First-principles data

Calculations on K/1H-WSe2 free-standing monolayer with two adjacent top-face Se monovacancies (one K atom) (adatom binding site reached from the lower side) with r2SCAN+rVV10 yield a Bader charge of K of 0.89 e, a Hirshfeld moment of K of 0.00 μB, a net spin moment of 1 μB and a shortest K-Se distance of 3.19 Å.